Computed values

We ran r²SCAN+rVV10 on AlBa3O (Pm-3m, no. 221) and found that its C11 is 55.0 GPa, its C12 is 27.4 GPa and its C44 is 20.8 GPa.